{"compound": "Pt(111)/m-HfO2(010)/Pt(111) MIM stack", "system": "Pt atom (bonded to 1 N at 2.04 Å and 7 Pt at 2.66 to 2.96 Å; bonded to the added N; in the electrode's outer plane) at interstitial N (1.2 Å outside the electrode's outer plane) in a stack", "method": "LAK ΔSCF on r2SCAN geometries", "remark": "atoms' shifts narrowly missed their lab check; one small model of the interface", "defect-induced shift in the Pt 4f binding energy of the same atom [eV]": 0.56}